single chromium adatom at the B-type step edge, with its triangular microfacet, on hafnium (0001) by PBEsol (remark: the same calculation in r2SCAN+rVV10 missed its lab check on barriers) -> upper-terrace diffusion barrier (hopping) 0.053 eV, E_d for hopping along the lower side of the step edge 0.126 eV, activation energy for hopping down over the step edge, starting at the upper edge 1.077 eV, step-edge (Ehrlich–Schwoebel) barrier for interlayer hopping, descent saddle minus terrace saddle 1.089 eV, E_a for step descent by exchange (initial state at the upper step edge) 0.470 eV, ΔE_ES for the exchange mechanism, E_TS(descent) − E_TS(terrace) 0.482 eV
reaction Ti(N(CH3)2)3(Cp)* → Ti(cyclo[CCHCHCHCH])(N(CH3)2)3* + H* on Si/Ti-terminated C54-TiSi2(131) (axes a < b < c) by harmonic transition-state theory on optB88-vdW//rev-vdW-DF2 (remark: the same calculation in rev-vdW-DF2 missed its lab check on barriers; the barrier may be too low, as DFT didn't follow the whole path) -> log10 of the fraction of gas-phase collisions with the surface that lead to reaction at 300 °C 0.0
substitutional Sn on the W sublattice at the (211) twin boundary in C11b WSi₂, A = 0.85 nm² per solute by PBEsol (remark: not checked against measurements) -> min E_seg vs. substitutional solute in bulk WSi₂ (E_seg < 0: segregation favored) -2.36 eV
Cu monomer on Ta(110) with a quarter of the first-layer atoms replaced by Mn by transition-state theory on PBEsol (remark: not checked against measurements; the clean slab's structure differs between functionals; the added element's arrangement is assumed; the prefactor is assumed, and may be tenfold off) -> k_ex per path, adatom ↔ surface atom (T = 25 °C) 0.00050 s⁻¹, k_ex per path, adatom ↔ surface atom (T = 100 °C) 0.70 s⁻¹, k_ex per path, adatom ↔ surface atom (T = 250 °C) 2700 s⁻¹, k_ex per path, adatom ↔ surface atom (T = 400 °C) 260000 s⁻¹
amorphous oxide with a metal composition of In:Ga:Zn = 3:2:1, O atom (neighbours Ga at 1.81 Å (which has 4 O), Ga at 1.86 Å (5 O), In at 2.35 Å (6 O); 2.6 Å from the defect) at interstitial H (charge -1; as H on metal; nearest metals In at 1.8 Å, In at 1.9 Å, In at 2.7 Å, In at 3.0 Å and Zn at 3.2 Å) by LAK on r2SCAN geometries (remark: such values missed their lab check; a learned potential made the glass; usually not the lowest form at this charge) -> ¹⁷O quadrupole coupling C_Q (eQV_zz/h) -4.26 MHz, asymmetry parameter η of the electric field gradient tensor 0.59
monoclinic ZrO₂, Mo dopant on a Zr site, charge -1, spin 3/2, about C1 symmetry, nucleus: O with 3 Zr at 2.14 to 2.25 Å and 1 Mo at 2.16 Å, 2.16 Å from the atom with the most spin by PBEsol on HSE06 geometries -> ¹⁷O Fermi contact term 1.64 MHz, ¹⁷O dipolar hyperfine coupling T (A∥ = a_iso + 2T) 1.12 MHz, ¹⁷O quadrupole coupling constant -1.66 MHz, Voronoi atomic spin population ρ 0.065 electrons
α-cristobalite SiO₂(101) surface with 4.9 single silanols/nm², etch step (*O)2Si(OH)2 + H2O(g) → (*O)Si(OH)3 + *OH (H2O breaking the Si-O back bond, with a neighbouring group of the surface as the proton's relay; once the site has reacted with 1 H2O), cell area 1.63 nm² by HSE06-D3(BJ)//r2SCAN+rVV10 with a ωB97M-V cluster correction (remark: not checked against measurements) -> adsorption energy E_ads before reaction (negative = exothermic) -0.68 eV, product energy minus the sum of the isolated reactant energies -0.08 eV
undercoordinated Si site (one dangling bond, three bonds to Si) occupied by B instead of Si near the interface between a film of HfO₂ and its Si(001) substrate, depth 0.7 Å in the Si, lower (001) face against HfO₂, interface 2 by TASK (remark: one site in one model; one charge is only metastable; the same calculation in HSE06 missed its lab check) -> thermodynamic charge-state transition energy (-1/-2) from the top of the silicon valence band 1.06 eV
ZrSiO₄ [I4₁/amd, No. 141], Ni in an interstitial position by r2SCAN with HSE06 band edges (remark: a lower state may be missing; less sure for a partly filled d or f shell; an unsure finite-size correction; the host's gap may be too narrow) -> charge-state transition level (3+/2+) referenced to the VBM 0.69 eV, charge-state transition level (3+/2+) under the CBM 5.76 eV
Me-amd adsorbed on Ru(10-15) precovered with 11.8 O per nm², 1.35 nm² cell, Me-amd: N,N'-dimethylacetamidinate by rev-vdW-DF2 (remark: this method missed its lab check on clean surfaces; the search may have missed a lower arrangement of the layer) -> formation energy relative to CH₄(g), NH₃(g) and H₂(g) 2.68 eV, E_ads − E_ads(clean surface), positive if weaker 0.76 eV
gas-phase protolysis Ta((CH3)3CN)(N(CH3)2)3 + N2H4 → Ta((CH3)3CN)(N(CH3)2)2(NH2NH) + HN(CH3)2 by transition-state theory with Eckart tunneling on ωB97M-V//ωB97X-D3(BJ) (remark: this method missed its lab check on rates) -> log10(k_∞/cm³ molecule⁻¹ s⁻¹) at 100 °C -16.5, log10(k_∞/cm³ molecule⁻¹ s⁻¹) at 200 °C -16.3, log10(k_∞/cm³ molecule⁻¹ s⁻¹) at 300 °C -16.1, log10(k_∞/cm³ molecule⁻¹ s⁻¹) at 400 °C -15.9
indium gallium oxide (amorphous, 1 In per 2 Ga), O atom (neighbours Ga at 1.96 Å (which has 5 O), Ga at 2.02 Å (5 O), In at 2.14 Å (5 O), Ga at 2.24 Å (6 O)), quenched, defect-free, sample ID 1, 1 eV broadening applied, energy calibrant: measured ZnO peak by LAK with a full core hole on r2SCAN geometries (remark: not checked against measurements; a learned potential made the glass) -> oxygen K-edge photoabsorption cross section at peak 1 of 3 1.35 Mb, oxygen K-edge photoabsorption cross section at peak 2 of 3 0.66 Mb, O K-edge absorption cross section at the 3rd of 3 peaks 0.40 Mb